KSrPuCl6 (P-31c); r2SCAN+rVV10 shifted to the HSE06 gap; refractive index at 589 nm (E ⊥ c): 1.62; refractive index at 589 nm for light polarized along c: 1.59
C15H21BrO2 (P21); HSE; calculated minimum direct band gap: 5.05 eV; calculated E<sub>gap</sub> with SO coupling: 5.01 eV
tetragonal SrRh2GeSi (P4/nmm); r²SCAN; avg. Bader charge (Sr): 1.39 e; avg. Bader charge (Rh): -0.94 e; avg. Bader charge (Ge): 0.08 e; avg. Bader charge (Si): 0.40 e
IrNi<sub>4</sub>Sc<sub>5</sub> (P4/mmm), iridium-193 Mössbauer spectra; r²SCAN; isomer shift (IS) at the Ir site relative to Ir metal: 1.35 mm/s
Nb<sub>4</sub>C<sub>2</sub>AsS (P-6m2); r²SCAN; unscreened free-carrier plasma energy ħω_p: 4.64 eV; lowest of the three principal unscreened plasma energies: 3.49 eV; position of the lowest plasmon resonance: 22.11 eV; −Re(ε)/Im(ε) at a wavelength of 633 nm: 0.26; solar-weighted absorptance of an optically thick sample: 39 %; daylight transmittance of a 10 nm film: 29 %
LiLaTe2 (Pmmn); r2SCAN+rVV10; conduction-band effective mass: 0.49 m0
SnNaSbTe<sub>3</sub> (P3m1); r2SCAN+rVV10; energy separation between the two highest valence bands: 0.43 eV
NiCe<sub>4</sub>OS<sub>6</sub> (P6<sub>3</sub>mc); r²SCAN; magnetic moment on the nickel atom: -0.69 μ_B